Calculated properties

InCu (space group P6<sub>3</sub>/mmc) was studied in optB88-vdW, where its DOS near E<sub>F</sub> (about ±0.2 eV) equals 0.443 states/eV per atom and its average Fermi velocity equals 10.47 10⁵ m/s.
Within DFT-HSE06, Zr<sub>3</sub>Ti<sub>3</sub>MgSe<sub>2</sub> (space group P-62m) is found to have a DOS near E<sub>F</sub> (about ±0.2 eV) of 0.270 states/eV per atom.
CmPd<sub>2</sub> (space group Fd-3m) was studied in PBEsol+SOC (remark: not the ground state), where its DOS near E<sub>F</sub> (about ±0.2 eV) equals 0.431 states/eV per atom, its highest spin magnetic moment among all atomic sites equals 6.437 μ_B and its maximum magnitude of the site-projected orbital moment equals 0.130 μ_B.
Within rSCAN, TaV<sub>5</sub>C<sub>3</sub> (space group R3) is found to have a DOS near E<sub>F</sub> (about ±0.2 eV) of 0.365 states/eV per atom.
Within DFT (LDA), Cu<sub>2</sub>SnTe<sub>3</sub> (space group Imm2) is found to have a DOS near E<sub>F</sub> (about ±0.2 eV) of 0.134 states/eV per atom.
IrAg<sub>2</sub>Cu<sub>3</sub> (space group P2/m) was studied in HSE12s, where its DOS near E<sub>F</sub> (about ±0.2 eV) equals 0.386 states/eV per atom.
VPd<sub>2</sub>Zn (space group P4/mmm) was studied in DFT-HSE06, where its DOS near E<sub>F</sub> (about ±0.2 eV) equals 0.439 states/eV per atom, its average Fermi velocity equals 5.360 10⁵ m/s, its Hill shear modulus equals 81.11 GPa, its Young's modulus E in the Hill approximation equals 211.6 GPa, its stiffness matrix element C11 equals 342.4 GPa and its stiffness matrix element C12 equals 74.77 GPa.
Within vdW-DF3-opt1, ordered Mg<sub>0.5</sub>Hg<sub>0.5</sub>GeTe<sub>2</sub> (space group P2/m) is found to have a DOS near E<sub>F</sub> (about ±0.2 eV) of 0.274 states/eV per atom.
Within optB88-vdW, ordered LuTe<sub>0.5</sub>S<sub>0.5</sub> (space group R-3m) is found to have a DOS near E<sub>F</sub> (about ±0.2 eV) of 0.361 states/eV per atom and an average Fermi velocity of 3.671 10⁵ m/s.
Within DFT-r2SCAN, ordered Sn<sub>0.5</sub>Ge<sub>0.5</sub>N (space group I-42d) is found to have a DOS near E<sub>F</sub> (about ±0.2 eV) of 0.043 states/eV per atom.
Within mBEEF, Rh<sub>2</sub>Zr<sub>3</sub>Cd (space group Fmmm) (at the lattice parameters of Rh<sub>2</sub>CdIn<sub>3</sub>) is found to have a DOS near E<sub>F</sub> (about ±0.2 eV) of 0.837 states/eV per atom.
Within OFR2, ordered Ta<sub>1.5</sub>Nb<sub>0.5</sub>Rh<sub>2</sub>In (space group Amm2) is found to have a DOS near E<sub>F</sub> (about ±0.2 eV) of 0.755 states/eV per atom.
Zr<sub>2</sub>InAlC (space group P4/mmm) was studied in WC, where its DOS near E<sub>F</sub> (about ±0.2 eV) equals 0.656 states/eV per atom.
BaRh<sub>3</sub>Sn<sub>2</sub> (space group P6/mmm) was studied in DFT (LDA) (remark: doubtful: the k-mesh, or the interpolation on it, may be too coarse), where its DOS near E<sub>F</sub> (about ±0.2 eV) equals 0.330 states/eV per atom.
Ge<sub>2</sub>Si<sub>2</sub>C (space group R3m) (biaxially strained by +1.2% in the (0001) plane) was studied in DFT-HSE06, where its DOS near E<sub>F</sub> (about ±0.2 eV) equals 0.080 states/eV per atom, its strain energy equals 3.117 meV per atom and its mean biaxial stress (tension positive) equals 2.345 GPa.
Within r²SCAN+SOC, CoNiGa<sub>2</sub> (space group P4/mmm) is found to have a DOS near E<sub>F</sub> (about ±0.2 eV) of 0.273 states/eV per atom, a highest spin magnetic moment among all atomic sites of 1.073 μ_B and a maximum magnitude of the site-projected orbital moment of 0.040 μ_B.